We ran DFT-r2SCAN on the neutral point defect V_Mo in TaMoS3Se [P3m1, trigonal] (relative to the pure elements, supercell of 24 atoms) (remark: doubtful: it includes the strain energy of another functional's geometry) and found that its defect formation energy is 6.84 eV.
We ran PET-OMat-S (machine-learned potential) on the neutral point defect Sb_i in B3P2Sb [P3m1, trigonal] (relative to the pure elements, supercell of 24 atoms) and found that its defect formation energy is 7.29 eV.
When the neutral point defect Ag_Ta in AgTaS3 [Cmcm, orthorhombic] (relative to the pure elements, supercell of 30 atoms) is calculated with DFT-r2SCAN (remark: doubtful: it includes the strain energy of another functional's geometry), the defect formation energy is 5.25 eV.
When the neutral point defect V_Pt in fluorite-type platinum dialuminide (24-atom supercell, Pt-rich conditions) is calculated with DFT-r2SCAN, the defect formation energy is 4.10 eV.
We ran DFT-PBEsol on the neutral point defect V_Ni in PtPd3Ni2Si3 [Amm2, orthorhombic] (relative to the pure elements, supercell of 36 atoms) and found that its defect formation energy is 1.41 eV.
When the neutral point defect V_Cu in RuCuAl4 [R-3m, rhombohedral] (relative to the pure elements, supercell of 24 atoms) is calculated with DFT (LDA) (remark: doubtful: it includes the strain energy of another functional's geometry), the defect formation energy is 1.26 eV.
When a neutral Br vacancy in a sheet of TiPBr (36-atom cell, from the pure elements) is calculated with DFT-PBEsol, the defect formation energy is 2.69 eV.
When a neutral Ge-on-S antisite in a sheet of GeS (32-atom cell, S-rich) is calculated with DFT-r2SCAN, the defect formation energy is 3.00 eV.
We ran r²SCAN+D3(BJ)-ATM on the neutral point defect V_Si (site 1 of 4) in ordered Hf0.25Zr0.5Ti0.25Si [Pm, monoclinic] (relative to the pure elements, supercell of 32 atoms) and found that its defect formation energy is 2.92 eV.
We ran DFT-PBEsol on the neutral point defect V_N (site 3 of 3) in Sc6In2GaN9 [P-31m, trigonal] (relative to the pure elements, supercell of 36 atoms) (remark: doubtful: it includes the strain energy of another functional's geometry) and found that its defect formation energy is 3.96 eV.
When a neutral Sn interstitial in SnGe [F-43m] (32-atom cell, Sn-rich) is calculated with DFT-PBEsol, the defect formation energy is 2.73 eV.
We ran PBE+D3(BJ) on the neutral point defect S_Se (site 3 of 3) in ordered InSe0.75S0.25 [P3m1, trigonal] (relative to the pure elements, supercell of 32 atoms) and found that its defect formation energy is -0.25 eV.